At the r²SCAN with spin–orbit coupling level, holes in NaHoS2 [R-3m] shows a S (300 K, doping 1e+18 cm⁻³) of 519 μV/K, a S (300 K, doping 1e+19 cm⁻³) of 326 μV/K, a S (300 K, doping 1e+20 cm⁻³) of 173 μV/K and a S (300 K, doping 1e+21 cm⁻³) of 88 μV/K.
At the HSE06 with spin–orbit coupling level, electrons in ordered CaSe0.5S0.5 [R-3m] shows a S (300 K, doping 1e+18 cm⁻³) of -492 μV/K, a S (300 K, doping 1e+19 cm⁻³) of -297 μV/K, a S (300 K, doping 1e+20 cm⁻³) of -122 μV/K and a S (300 K, doping 1e+21 cm⁻³) of -31 μV/K.
According to HSE06 with spin–orbit coupling, holes in Ba2NbO6Y [I4/m] has a S (300 K, doping 1e+18 cm⁻³) of 766 μV/K, a S (300 K, doping 1e+19 cm⁻³) of 568 μV/K, a S (300 K, doping 1e+20 cm⁻³) of 370 μV/K and a S (300 K, doping 1e+21 cm⁻³) of 174 μV/K.
According to r²SCAN with spin–orbit coupling, holes in antiperovskite Sc3AlC [Pm-3m] (remark: The undoped crystal's own electrons and holes change the coefficient by 10 μV/K or more up to 10²⁰ per cm³ at 300 K, up to 10²¹ at 600 K and up to 10²¹ at 900 K, and the second set's often at heavier doping and lower temperature too. Those values, of which some even have their sign reversed, hang on the overlap, and on giving electrons and holes the same relaxation time. r2SCAN can close a real gap. HSE06 gives these bands no gap) has a S (300 K, doping 1e+18 cm⁻³) of -33 μV/K, a S (300 K, doping 1e+19 cm⁻³) of -32 μV/K, a S (300 K, doping 1e+20 cm⁻³) of -20 μV/K and a S (300 K, doping 1e+21 cm⁻³) of 45 μV/K.
According to HSE06 with spin–orbit coupling, holes in HfS5Sc2 [Cmcm] has a S (300 K, doping 1e+18 cm⁻³) of 458 μV/K, a S (300 K, doping 1e+19 cm⁻³) of 264 μV/K, a S (300 K, doping 1e+20 cm⁻³) of 101 μV/K and a S (300 K, doping 1e+21 cm⁻³) of 31 μV/K.
According to HSE06 with spin–orbit coupling, electrons in CsHO4Se [P21/c] has a S (300 K, doping 1e+18 cm⁻³) of -416 μV/K, a S (300 K, doping 1e+19 cm⁻³) of -224 μV/K and a S (300 K, doping 1e+20 cm⁻³) of -74 μV/K.
At the r²SCAN with spin–orbit coupling level, holes in Li2O13Ti6 [C2/m] (remark: The holes are so heavy that they may hop rather than move in bands, which the calculation assumes) shows a S (300 K, doping 1e+18 cm⁻³) of 784 μV/K, a S (300 K, doping 1e+19 cm⁻³) of 586 μV/K, a S (300 K, doping 1e+20 cm⁻³) of 387 μV/K and a S (300 K, doping 1e+21 cm⁻³) of 188 μV/K.
According to HSE06 with spin–orbit coupling, holes in CsLi2(NH2)3 [Cmcm] has a S (300 K, doping 1e+18 cm⁻³) of 589 μV/K, a S (300 K, doping 1e+19 cm⁻³) of 392 μV/K, a S (300 K, doping 1e+20 cm⁻³) of 203 μV/K and a S (300 K, doping 1e+21 cm⁻³) of 60 μV/K.